rhombohedral SnPbPo2 (R-3m), (11-20) surface, 9.2 Å film by MS0 (remark: doubtful: it includes the strain energy of another functional's geometry) -> surface energy σ 0.28 J/m²
monoclinic ZrSc3O6 (P21/m), neutral missing O atom (v_O) (site 2 of 6), 40-atom cell, from the pure elements by DFT (LDA) (remark: doubtful: it includes the strain energy of another functional's geometry) -> defect formation energy 7.37 eV
L12 Al3Ti, substitutional Fe impurity at the Al site (Fe_Al), 1 in 24 by DFT-HSE06 -> DOS near EF (about ±0.4 eV) 0.393 states/eV per atom, spin polarization ratio near the Fermi energy -2.34 %, maximum local spin moment 2.881 μB
monoclinic GaGeSe (C2/m) by DFT (LDA) -> volume per atom 23.3 Å3/atom